Computed values

[r2SCAN+rVV10] (101) surface of α-cristobalite SiO2 with 4.9 Q³ silanols/nm², band of the torsion of OH bonded to Si (the lower in wavenumber of 2 such; one mode per cell) at the reacting site after the step O-SiMe3* + SiH2(NEt2)2 → O-SiH2(NEt2)* + SiMe3(NEt2) (earlier: SiMe3(NMe2) binds at O-H and loses NMe2 as HNMe2), 1.6 nm² surface cell (remark: such values missed their lab check in r2SCAN+rVV10; the product may have lower forms): wave number (harmonic) = 886 cm^-1, harmonic frequency ω of the deuterated analog (D for H) = 648 cm^-1